DFT results

crystal, symmetry, method, remark, energy relative to the composition-weighted average of AgBi3O6 and AgP3O6 in their P2/m forms [meV atom⁻¹]
AgBi2PO6, "P2/m, monoclinic", HSE06, doubtful: the cell and its end members may not have kept one structure, 456.2